MACE-MPA-0 (machine-learned potential) predicts that a neutral vacancy on the O sublattice (4-fold site) in BaTa2O6 [P4/mmm, no. 123] (supercell size: 36 atoms, reference: pure elements) has an E_f of 5.40 eV.

HSE06 predicts that a (10-10)-oriented surface of RhGe4 [P3_121, no. 152] (film thickness 3.6 Å) has a DOS within ~0.2 eV of E_F of 0.322 states/eV per atom.

r2SCAN predicts that a (110)-oriented surface of GaSn2Sb [I-42d, no. 122] (film thickness 9.0 Å) has a workfunction of 4.25 eV.

r2SCAN gives RuRh2Pt [I4/mmm, no. 139] a DOS within ~0.4 eV of E_F of 1.141 states/eV per atom.